With r2SCAN+rVV10, we obtain for MgHg3Te4 (space group P-43m) a mean Bader charge (Mg) of 1.59 e, a mean Bader charge (Hg) of 0.18 e and a mean Bader charge (Te) of -0.54 e.
Calculations on Mo3Fe (space group Cmmm) with r2SCAN meta-GGA yield a mean Bader charge (Mo) of 0.02 e and a mean Bader charge (Fe) of -0.07 e.
With r2SCAN meta-GGA, we obtain for PtU2S4 (space group Fdd2) a mean Bader charge (Pt) of -0.30 e, a mean Bader charge (U) of 2.10 e and a mean Bader charge (S) of -0.97 e.
With r2SCAN+rVV10, we obtain for C8H7BrO2 (space group P2_1) a mean Bader charge (C) of 0.16 e, a mean Bader charge (H) of 0.17 e, a mean Bader charge (O) of -1.20 e and a mean Bader charge (Br) of -0.08 e.
With r2SCAN+U, we obtain for AlTiW2O8 (space group P-1) a mean Bader charge (Al) of 2.60 e, a mean Bader charge (Ti) of 2.38 e, a mean Bader charge (W) of 2.73 e and a mean Bader charge (O) of -1.30 e.
Calculations on Ti5Sn3S (space group P6_3/mcm) with r2SCAN meta-GGA yield a mean Bader charge (Ti) of 1.16 e, a mean Bader charge (Sn) of -1.45 e and a mean Bader charge (S) of -1.44 e.
With r2SCAN meta-GGA, we obtain for V2Rh3Ir3 (space group Pmmm) a mean Bader charge (V) of 1.36 e, a mean Bader charge (Rh) of -0.30 e and a mean Bader charge (Ir) of -0.60 e.
With r2SCAN meta-GGA, we obtain for TiPtCu (space group I4mm) a mean Bader charge (Ti) of 1.57 e, a mean Bader charge (Pt) of -1.34 e and a mean Bader charge (Cu) of -0.23 e.
With r2SCAN meta-GGA, we obtain for Pu5Ga3 (space group I4/mcm) a mean Bader charge (Pu) of 0.71 e and a mean Bader charge (Ga) of -1.19 e.
With r2SCAN+U+rVV10, we obtain for NaCo2(SO3)2(OH)·H2O (space group P-1) a mean Bader charge (Na) of 0.90 e, a mean Bader charge (Co) of 1.46 e, a mean Bader charge (H) of 0.62 e, a mean Bader charge (S) of 2.60 e and a mean Bader charge (O) of -1.36 e.
Calculations on C18H14N2O5 (space group Cmc2_1) with r2SCAN+rVV10 yield a mean Bader charge (C) of 0.35 e, a mean Bader charge (H) of 0.08 e, a mean Bader charge (O) of -1.18 e and a mean Bader charge (N) of -0.75 e.
With r2SCAN meta-GGA, we obtain for Ni3Cu2 (space group R-3m) a mean Bader charge (Ni) of -0.01 e and a mean Bader charge (Cu) of 0.01 e.
Calculations on TlEu2Se3 (space group Immm) with r2SCAN+rVV10 yield a mean Bader charge (Tl) of 0.51 e, a mean Bader charge (Eu) of 1.59 e and a mean Bader charge (Se) of -1.23 e.
Calculations on Y2PtZn (space group Fm-3m) with r2SCAN meta-GGA yield a mean Bader charge (Y) of 1.64 e, a mean Bader charge (Pt) of -2.32 e and a mean Bader charge (Zn) of -0.97 e.
Calculations on Sr2CuUS5 (space group Cmc21) with r2SCAN meta-GGA yield a mean Bader charge (Sr) of 1.55 e, a mean Bader charge (Cu) of 0.50 e, a mean Bader charge (U) of 2.13 e and a mean Bader charge (S) of -1.15 e.
Calculations on Ta2Pd4Pt (space group C2/m) with r2SCAN meta-GGA yield a mean Bader charge (Ta) of 1.58 e, a mean Bader charge (Pd) of -0.56 e and a mean Bader charge (Pt) of -0.91 e.